First-principles data

HfGaGe (space group Cmcm), (131) surface | r²SCAN (remark: on (131), next to Ge and Hf) | DFT-r2SCAN reaction barrier for H$_2$ dissociation from the adsorbed molecular precursor 0.33 eV | r2SCAN transition-state energy for H$_2$ dissociation -0.12 eV
SrAg4In8 (space group I4/mmm), (100) surface | r²SCAN (remark: on the SrIn4 side of (100), next to In and Sr) | DFT-r2SCAN reaction barrier for H$_2$ dissociation from the adsorbed molecular precursor 1.05 eV | r²SCAN barrier height E$_b$ for dissociative chemisorption of gaseous H$_2$ 0.943 eV | r2SCAN final-state (FS) energy of H$_2$ split into neighbouring adsorbates 0.78 eV | r2SCAN transition-state energy for H$_2$ dissociation 0.94 eV
(110)-oriented Gd$_3$GaO$_6$ surface (space group Cmc2$_1$, No. 36) | r²SCAN (remark: on (110), next to Gd and O) | DFT-r2SCAN reaction barrier for H$_2$ dissociation from the adsorbed molecular precursor 0.47 eV | r²SCAN barrier height E$_b$ for dissociative chemisorption of gaseous H$_2$ 0.343 eV | r2SCAN final-state (FS) energy of H$_2$ split into neighbouring adsorbates -0.10 eV | r2SCAN transition-state energy for H$_2$ dissociation 0.34 eV
(10$\bar{1}$4)-oriented Eu$_2$ZnSn$_3$ surface (space group P6$_3$/mmc, No. 194) | r²SCAN (remark: on (10−14), next to Eu and Zn) | DFT-r2SCAN reaction barrier for H$_2$ dissociation from the adsorbed molecular precursor 0.27 eV | r²SCAN barrier height E$_b$ for dissociative chemisorption of gaseous H$_2$ 0.129 eV | r2SCAN transition-state energy for H$_2$ dissociation 0.13 eV
(110)-oriented Sc$_4$HfN$_5$ surface (space group I4/mmm, No. 139) | r²SCAN (remark: on (110), next to Hf and N) | DFT-r2SCAN reaction barrier for H$_2$ dissociation from the adsorbed molecular precursor 0.49 eV | r²SCAN barrier height E$_b$ for dissociative chemisorption of gaseous H$_2$ 0.347 eV | r2SCAN final-state (FS) energy of H$_2$ split into neighbouring adsorbates -0.12 eV | r2SCAN transition-state energy for H$_2$ dissociation 0.35 eV
(102)-oriented Y$_2$Cu$_3$Si surface (space group Pmm2, No. 25) | r²SCAN (remark: on the Cu side of (102), next to Y) | DFT-r2SCAN reaction barrier for H$_2$ dissociation from the adsorbed molecular precursor 0.11 eV | r2SCAN transition-state energy for H$_2$ dissociation -0.05 eV
(010)-oriented Ti$_2$NbC$_3$ surface (space group Pnma, No. 62) | r²SCAN (remark: on (010), next to C and Ti) | DFT-r2SCAN reaction barrier for H$_2$ dissociation from the adsorbed molecular precursor 0.71 eV | r²SCAN barrier height E$_b$ for dissociative chemisorption of gaseous H$_2$ 0.57 eV | r2SCAN final-state (FS) energy of H$_2$ split into neighbouring adsorbates 0.52 eV | r2SCAN transition-state energy for H$_2$ dissociation 0.57 eV
(110)-oriented chalcopyrite MgSiAs$_2$ surface | r²SCAN (remark: on (110), next to As and Mg) | DFT-r2SCAN reaction barrier for H$_2$ dissociation from the adsorbed molecular precursor 0.87 eV | r²SCAN barrier height E$_b$ for dissociative chemisorption of gaseous H$_2$ 0.754 eV | r2SCAN final-state (FS) energy of H$_2$ split into neighbouring adsorbates 0.76 eV | r2SCAN transition-state energy for H$_2$ dissociation 0.75 eV
(103)-oriented Pd$_2$AuH$_2$ surface (space group I4/mmm, No. 139) | r²SCAN (remark: on (103), nearest to Pd) | DFT-r2SCAN reaction barrier for H$_2$ dissociation from the adsorbed molecular precursor 0.42 eV | r²SCAN barrier height E$_b$ for dissociative chemisorption of gaseous H$_2$ 0.278 eV | r2SCAN transition-state energy for H$_2$ dissociation 0.28 eV
(131)-oriented Zr$_3$ON surface (space group C2/m, No. 12) | r²SCAN (remark: on (131), next to Zr) | DFT-r2SCAN reaction barrier for H$_2$ dissociation from the adsorbed molecular precursor 0.27 eV | r2SCAN transition-state energy for H$_2$ dissociation -0.15 eV | r2SCAN final-state (FS) energy of H$_2$ split into neighbouring adsorbates -1.25 eV
(001)-oriented Y$_4$As$_3$Se surface (space group I4/mmm, No. 139) | r²SCAN (remark: on the Y2AsSe side of (001), next to As and Y) | DFT-r2SCAN reaction barrier for H$_2$ dissociation from the adsorbed molecular precursor 1.84 eV | r²SCAN barrier height E$_b$ for dissociative chemisorption of gaseous H$_2$ 1.68 eV | r2SCAN final-state (FS) energy of H$_2$ split into neighbouring adsorbates 1.53 eV | r2SCAN transition-state energy for H$_2$ dissociation 1.68 eV
(01$\bar{1}$8)-oriented LuCuO$_2$ surface (space group R$\bar{3}$m, No. 166) | r²SCAN (remark: on (01−18), next to Cu and O) | DFT-r2SCAN reaction barrier for H$_2$ dissociation from the adsorbed molecular precursor 0.06 eV | r2SCAN transition-state energy for H$_2$ dissociation -0.42 eV | r2SCAN final-state (FS) energy of H$_2$ split into neighbouring adsorbates -1.44 eV
(10$\bar{1}$7)-oriented PdCu$_6$ surface (space group R$\bar{3}$m, No. 166) | r²SCAN (remark: on (10−17), next to Cu and Pd) | DFT-r2SCAN reaction barrier for H$_2$ dissociation from the adsorbed molecular precursor 0.28 eV | r²SCAN barrier height E$_b$ for dissociative chemisorption of gaseous H$_2$ 0.03 eV | r2SCAN final-state (FS) energy of H$_2$ split into neighbouring adsorbates -0.63 eV | r2SCAN transition-state energy for H$_2$ dissociation 0.03 eV
(0001)-oriented μ-Mo$_6$Fe$_7$ surface | r²SCAN (remark: on the Mo side of (0001), next to Mo) | DFT-r2SCAN reaction barrier for H$_2$ dissociation from the adsorbed molecular precursor 0.02 eV | r2SCAN transition-state energy for H$_2$ dissociation -0.55 eV
(210)-oriented α-ZrSi surface (space group Pnma, No. 62) | r²SCAN (remark: on (210), next to Zr) | DFT-r2SCAN reaction barrier for H$_2$ dissociation from the adsorbed molecular precursor 0.64 eV | r²SCAN barrier height E$_b$ for dissociative chemisorption of gaseous H$_2$ 0.304 eV | r2SCAN transition-state energy for H$_2$ dissociation 0.30 eV
TaGe2 (space group P6222), (11-21) surface | r²SCAN (remark: on (11−21), next to Ta) | DFT-r2SCAN reaction barrier for H$_2$ dissociation from the adsorbed molecular precursor 0.44 eV | r2SCAN transition-state energy for H$_2$ dissociation -0.13 eV
(041)-oriented SrCd$_4$Ge$_2$ surface (space group Cmmm, No. 65) | r²SCAN (remark: on (041), next to Ge and Sr) | DFT-r2SCAN reaction barrier for H$_2$ dissociation from the adsorbed molecular precursor 0.95 eV | r²SCAN barrier height E$_b$ for dissociative chemisorption of gaseous H$_2$ 0.857 eV | r2SCAN transition-state energy for H$_2$ dissociation 0.86 eV
YbMg2Bi2 (space group P-3m1), (11-21) surface | r²SCAN (remark: on (11−21), next to Bi, Mg and Yb) | DFT-r2SCAN reaction barrier for H$_2$ dissociation from the adsorbed molecular precursor 0.44 eV | r²SCAN barrier height E$_b$ for dissociative chemisorption of gaseous H$_2$ 0.285 eV | r2SCAN final-state (FS) energy of H$_2$ split into neighbouring adsorbates -0.66 eV | r2SCAN transition-state energy for H$_2$ dissociation 0.28 eV
hexagonal lanthanum silver tin sulfide (La3AgSnS7) (space group P6_3, No. 173), (10-10)-oriented surface | r²SCAN (remark: on (10−10), next to La and S) | DFT-r2SCAN reaction barrier for H$_2$ dissociation from the adsorbed molecular precursor 1.22 eV | r²SCAN barrier height E$_b$ for dissociative chemisorption of gaseous H$_2$ 1.074 eV | r2SCAN transition-state energy for H$_2$ dissociation 1.07 eV
(111)-oriented CaRuO$_4$ surface (space group Pbcn, No. 60) | r²SCAN (remark: on (111), next to Ca and O) | DFT-r2SCAN reaction barrier for H$_2$ dissociation from the adsorbed molecular precursor 0.97 eV | r²SCAN barrier height E$_b$ for dissociative chemisorption of gaseous H$_2$ 0.85 eV | r2SCAN transition-state energy for H$_2$ dissociation 0.85 eV
(001)-oriented HfGeO$_4$ surface (space group I4$_1$/a, No. 88) | r²SCAN (remark: on (001), next to Hf and O) | DFT-r2SCAN reaction barrier for H$_2$ dissociation from the adsorbed molecular precursor 0.93 eV | r²SCAN barrier height E$_b$ for dissociative chemisorption of gaseous H$_2$ 0.849 eV | r2SCAN final-state (FS) energy of H$_2$ split into neighbouring adsorbates 0.82 eV | r2SCAN transition-state energy for H$_2$ dissociation 0.85 eV
(100)-oriented Fe$_2$AlO$_4$ spinel surface (space group Fd$\bar{3}$m, No. 227) | r²SCAN (remark: on (100), next to Fe and O) | DFT-r2SCAN reaction barrier for H$_2$ dissociation from the adsorbed molecular precursor 0.45 eV | r²SCAN barrier height E$_b$ for dissociative chemisorption of gaseous H$_2$ 0.28 eV | r2SCAN final-state (FS) energy of H$_2$ split into neighbouring adsorbates 0.20 eV | r2SCAN transition-state energy for H$_2$ dissociation 0.28 eV
Hf4BN3 (space group Pm-3m), (100) surface | r²SCAN (remark: on the Hf2BN side of (100), next to B and Hf) | DFT-r2SCAN reaction barrier for H$_2$ dissociation from the adsorbed molecular precursor 0.45 eV | r²SCAN barrier height E$_b$ for dissociative chemisorption of gaseous H$_2$ 0.243 eV | r2SCAN final-state (FS) energy of H$_2$ split into neighbouring adsorbates 0.00 eV | r2SCAN transition-state energy for H$_2$ dissociation 0.24 eV
Co2NbGa (space group Fm-3m), (110) surface | r²SCAN (remark: on (110), next to Co and Nb) | DFT-r2SCAN reaction barrier for H$_2$ dissociation from the adsorbed molecular precursor 0.06 eV | r2SCAN final-state (FS) energy of H$_2$ split into neighbouring adsorbates -2.02 eV | r2SCAN transition-state energy for H$_2$ dissociation -0.37 eV